Calculated properties

crystal & functional & total energy change from the initial state [eV] \\
\hline
Si: silicon with 1 P added and 3 Si removed, in charge state −1, structure b2b4ca & PBEsol & -0.46 \\